Calculated properties

A Ga atom (bonded to 4 O at 1.83 to 1.89 Å) (the 3rd highest in coupling of 3 such) in non-crystalline In–Ga–Zn oxide with [In]:[Ga]:[Zn] = 2:1:1 (defect-free quenched configuration #6) was studied in LAK on r²SCAN geometries (remark: such values missed their lab check; a learned potential made the glass), where its gallium-71 quadrupolar coupling C_Q equals 9.8 MHz.
A Ga atom (bonded to 4 O at 1.82 to 1.87 Å) (the lower in coupling of 2 such) in amorphous In-Ga-Zn oxide (In:Ga:Zn = 1:2:1) (defect-free, quenched sample 4) was studied in r²SCAN with semicore states (remark: such values missed their lab check; a learned potential made the glass), where its gallium-71 quadrupolar coupling C_Q equals -19.1 MHz.
A Ga atom (bonded to 4 O; 3.15 Å from the defect) at an O vacancy (charge +2; the missing O was bonded to 1 In and 2 Zn; nearest metals Zn at 2.2 Å, In at 2.4 Å, Zn at 3.0 Å, Ga at 3.1 Å and Ga at 3.2 Å) in low-density amorphous structure of InGaZnO4 at 5.24 grams per cubic centimetre was studied in r2SCAN meta-GGA (remark: such values missed their lab check; a learned potential made the glass), where its gallium-71 quadrupolar coupling C_Q equals -17.6 MHz and its electric field gradient asymmetry parameter equals 0.57.
A Ga atom (bonded to 4 O; 3.91 Å from the defect) at an O vacancy holding one H (charge +1; as H on metal; the missing O was bonded to 3 In; nearest metals In at 2.0 Å, In at 2.0 Å, In at 2.2 Å, Ga at 3.5 Å and Zn at 3.7 Å) in non-crystalline In–Ga–Zn oxide with [In]:[Ga]:[Zn] = 3:1:2 was studied in LAK on r²SCAN geometries (remark: such values missed their lab check; a learned potential made the glass), where its gallium-71 quadrupolar coupling C_Q equals -16.9 MHz.
Within LAK on r²SCAN geometries, a Ga atom (bonded to 4 O at 1.82 to 1.89 Å) in non-crystalline In–Ga–Zn oxide with [In]:[Ga]:[Zn] = 4:2:3 (defect-free quenched configuration #4) (remark: such values missed their lab check; a learned potential made the glass) is found to have a gallium-71 quadrupolar coupling C_Q of 10.3 MHz.
A Ga atom (bonded to 4 O at 1.80 to 1.89 Å) (the 4th highest in coupling of 4 such) in non-crystalline In–Ga–Zn oxide with [In]:[Ga]:[Zn] = 1:3:2 (defect-free quenched configuration #4) was studied in r2SCAN meta-GGA (remark: such values missed their lab check; a learned potential made the glass), where its gallium-71 quadrupolar coupling C_Q equals -20.1 MHz and its electric field gradient asymmetry parameter equals 0.77.
A Ga atom (bonded to 5 O; 3.58 Å from the defect) at interstitial H (charge +1; as a hydroxyl; nearest metals In at 2.4 Å, Ga at 2.6 Å, In at 2.7 Å, In at 2.9 Å and Ga at 3.2 Å) in amorphous indium gallium oxide with an atomic In:Ga ratio of 3:1 was studied in LAK on r²SCAN geometries (remark: such values missed their lab check; a learned potential made the glass), where its gallium-71 quadrupolar coupling C_Q equals 11.8 MHz.
A Ga atom (bonded to 5 O; 3.52 Å from the defect) at interstitial H (charge +1; as a hydroxyl; nearest metals Ga at 2.4 Å, In at 2.4 Å, Zn at 2.5 Å, Ga at 2.6 Å and Ga at 2.9 Å) in non-crystalline In–Ga–Zn oxide with [In]:[Ga]:[Zn] = 2:3:1 was studied in r2SCAN meta-GGA (remark: such values missed their lab check; a learned potential made the glass; the sign means little, as η is near 1), where its gallium-71 quadrupolar coupling C_Q equals -8.4 MHz and its electric field gradient asymmetry parameter equals 0.94.
Within LAK on r²SCAN geometries, a Ga atom (neighbours O at 1.83, 1.86 and 1.88 Å; H at 1.57 Å; nearest metal In at 3.05 Å; 1.57 Å from the defect) at an O vacancy holding one H (charge -1; as H on metal; the missing O was bonded to 1 In, 1 Ga and 1 Zn; nearest metals In at 1.7 Å, In at 2.0 Å, In at 2.3 Å, Zn at 2.3 Å and Zn at 3.7 Å) in amorphous In-Ga-Zn oxide (In:Ga:Zn = 5:1:6) (remark: such values missed their lab check; a learned potential made the glass; the structure isn't a minimum in HSE06; metals trap two of the electrons, and in HSE06 such forms are almost never as stable as charge +1) is found to have a gallium-71 quadrupolar coupling C_Q of -17.4 MHz and an electric field gradient asymmetry parameter of 0.54.
A Ga atom (bonded to 4 O and 1 H; to 5 O without the defect; 1.92 Å from the defect) at an O vacancy holding two H (charge +2; as one H on metal and a hydroxyl; the missing O was bonded to 3 Ga; nearest metals Ga at 1.8 Å, Ga at 1.9 Å, Ga at 2.2 Å, Ga at 2.8 Å and Ga at 2.9 Å) in amorphous Ga2O3 was studied in r2SCAN meta-GGA (remark: such values missed their lab check; a learned potential made the glass), where its gallium-71 quadrupolar coupling C_Q equals 8.3 MHz and its electric field gradient asymmetry parameter equals 0.20.
A Ga atom (bonded to 5 O; 3.31 Å from the defect) at an O vacancy (charge 0; the missing O was bonded to 3 In and 1 Ga; nearest metals In at 1.7 Å, In at 2.0 Å, Ga at 2.2 Å, In at 2.7 Å and Ga at 3.3 Å) in amorphous In-Ga oxide (In:Ga = 2:1) was studied in r2SCAN meta-GGA (remark: such values missed their lab check; a learned potential made the glass; includes a lasting rearrangement of the glass; the sign means little, as η is near 1), where its gallium-71 quadrupolar coupling C_Q equals 15.3 MHz and its electric field gradient asymmetry parameter equals 0.92.
A Ga atom (bonded to 4 O; 2.93 Å from the defect) at an O vacancy (charge +2; the missing O was bonded to 2 Ga and 1 Zn; nearest metals Zn at 1.9 Å, Ga at 2.2 Å, Zn at 2.5 Å, Zn at 2.6 Å and Ga at 2.9 Å) in amorphous In-Ga-Zn oxide (In:Ga:Zn = 1:1:2) was studied in HSE06 on r²SCAN geometries (remark: such values missed their lab check; a learned potential made the glass; includes a lasting rearrangement of the glass), where its gallium-71 quadrupolar coupling C_Q equals -11.8 MHz.
A Ga atom (bonded to 4 O; 3.91 Å from the defect) at an O vacancy (charge 0; the missing O was bonded to 2 Ga and 1 Zn; nearest metals Ga at 1.4 Å, Ga at 1.6 Å, Zn at 1.7 Å, Zn at 3.3 Å and Zn at 3.4 Å) in amorphous Ga-Zn oxide (Ga:Zn = 1:5) was studied in LAK on r²SCAN geometries (remark: such values missed their lab check; a learned potential made the glass), where its gallium-71 quadrupolar coupling C_Q equals -20.0 MHz.
A Ga atom (bonded to 4 O at 1.83 to 1.96 Å) (the higher in coupling of 2 such) in amorphous In-Ga oxide (In:Ga = 1:2) (defect-free, quenched sample 2) was studied in r2SCAN meta-GGA (remark: such values missed their lab check; a learned potential made the glass), where its gallium-71 quadrupolar coupling C_Q equals 29.5 MHz and its electric field gradient asymmetry parameter equals 0.75.
Within r2SCAN meta-GGA, a Ga atom (bonded to 4 O; 2.60 Å from the defect) at interstitial H (charge +1; as a hydroxyl; nearest metals Ga at 2.4 Å, Ga at 2.5 Å, Ga at 2.6 Å, Ga at 2.6 Å and In at 2.7 Å) in amorphous In-Ga-Zn oxide (In:Ga:Zn = 1:4:1) (remark: such values missed their lab check; a learned potential made the glass) is found to have a gallium-71 quadrupolar coupling C_Q of 19.3 MHz and an electric field gradient asymmetry parameter of 0.86.
A Ga atom (bonded to 5 O; to 4 O without the defect; 2.53 Å from the defect) at an O vacancy holding one H (charge -1; as H on metal; the missing O was bonded to 3 In; nearest metals In at 2.1 Å, In at 2.1 Å, In at 2.2 Å, Ga at 3.3 Å and In at 3.3 Å) in non-crystalline In–Ga–Zn oxide with [In]:[Ga]:[Zn] = 2:1:2 was studied in LAK on r²SCAN geometries (remark: such values missed their lab check; a learned potential made the glass; metals trap two of the electrons, and in HSE06 such forms are almost never as stable as charge +1), where its gallium-71 quadrupolar coupling C_Q equals 15.9 MHz.